Simulation summary

Formula	Symmetry	System	Method	Density of electronic states g(E) within roughly 0.4 eV on either side of the Fermi level [states/eV per atom]
CoNi3Si8	Pmmm, #47	-	LDA	0.187
anti-CdI2-type Ti2O	P-3m1	W substituting for Ti, 12.5% W	PBE	0.533